Calculated properties

At the r2SCAN level, O vacancy in the vicinity of the a-SiO2/a-HfO2 interface (0.3 Å from interface 1 on the amorphous HfO2 side) (remark: one site in one model; shallow levels aren't counted; a lower structure may be missing) shows a stable charge with the Fermi level at the VBM of amorphous HfO2 of 2 e and a stable charge with the Fermi level at the CBM of amorphous HfO2 of 0.00 e.